CuSbTe (100) surface (Pnma)
functional: r2SCAN meta-GGA
ionization energy: 4.3 eV